Simulation summary

HSE06 gives BaO2 (Immm) a calculated electronic band gap of 4.00 eV.
WC predicts that Ca2PF (Pmmn) has a calculated electronic band gap of 1.05 eV.
HSE06 predicts that ZrVP (P-62m) has a calculated electronic band gap of 0.00 eV.
DD-r2SCANH predicts that γ-GeSi2N4 (at p = 2.5 GPa) has a calculated electronic band gap of 5.27 eV.